rev-vdW-DF2 predicts that an antiparallel bilayer of MoSe2 on WSe2 midway between AbA BaB and AbA CbC stacking (registry given from bottom to top, anions as capital letters, strained to the same lattice parameter, out-of-plane external E-field D/ε0, upward taken as positive, nuclei clamped) (remark: not checked against measurements) has an energy relative to AbA BaB stacking at 2 V/nm of 25.94 meV per unit cell.